| Formula | Symmetry | Case | Method | Ground-state q<sub>Bader</sub>(Be) [e] |
|---|---|---|---|---|
| β-Ga2O3 | C2/m | Be on Ga's site next to interstitial Li, charge 0, on the Ga site with 4 O at 1.84 to 1.87 Å, atom: Be with 3 O at 1.55 to 1.59 Å and 1 Li at 2.27 Å, part of the defect | DFT (r2SCAN) | 1.72 |